DFT results

Compound & Space group & Case & Functional & Remark & Surface energy per unit area [J/m2] \\
\hline
MoTa2(100) & No. 12 & thickness t = 4.0 Å & HSE & doubtful: it includes the strain energy of another functional's geometry & 3.19 \\